With DFT (r2SCAN), we obtain for cubic SrAlF₆ (#225) (under biaxial strain of +3.6% in the (001) plane, other dimensions fixed) a lowest optical phonon frequency at Γ (imaginary shown as negative) of 62.28 1/cm. With DFT (PBEsol), we obtain for monoclinic PbZn₂SeTe₂ (#8) (same cell size and shape as PbCd₂SeTe₂) a lowest optical phonon frequency at Γ (imaginary shown as negative) of 38.29 1/cm.